{"compound": "wurtzite aluminum nitride", "system": "iridium on the aluminum site (Ir_Al), charge -2, spin 1, about C3v symmetry, nucleus: N with 3 Al at 1.82 to 1.83 Å and 1 Ir at 2.25 Å, 2.25 Å from the atom with the most spin, mean of 3 alike", "method": "hybrid DFT (HSE06)", "principal ¹⁴N hyperfine value (smallest in size) [MHz]": 5.85, "principal ¹⁴N hyperfine value (middle in size) [MHz]": 6.46, "principal ¹⁴N hyperfine value (largest in size) [MHz]": 11.6, "core-polarization part of the isotropic ¹⁴N hyperfine coupling [MHz]": -1.74}
{"compound": "h-boron nitride", "space_group": "P6_3/mmc", "system": "aluminum-boron pair (Al_B–B_N), at the measured lattice, charge -1, spin 1/2, about Cs symmetry, nucleus: N with 2 B at 1.41 Å and 1 Al at 1.77 Å, 3.13 Å from the atom with the most spin, mean of 2 alike", "method": "hybrid DFT (HSE06)", "principal ¹⁴N hyperfine value (smallest in size) [MHz]": 4.17, "principal ¹⁴N hyperfine value (middle in size) [MHz]": 4.23, "principal ¹⁴N hyperfine value (largest in size) [MHz]": 7.12, "core-polarization part of the isotropic ¹⁴N hyperfine coupling [MHz]": -0.73}
{"compound": "wurtzite GaN", "space_group": "P63mc", "system": "As on N's site next to Ca on Ga's site, charge +2, spin 1/2, about C1 symmetry, nucleus: N with 1 As at 1.88 Å, 2 Ga at 1.95 to 1.96 Å and 1 Ca at 2.22 Å, 1.88 Å from the atom with the most spin", "method": "hybrid DFT (HSE06)", "principal ¹⁴N hyperfine value (smallest in size) [MHz]": -0.85, "principal ¹⁴N hyperfine value (middle in size) [MHz]": -1.71, "principal ¹⁴N hyperfine value (largest in size) [MHz]": 16.2, "core-polarization part of the isotropic ¹⁴N hyperfine coupling [MHz]": -5.25}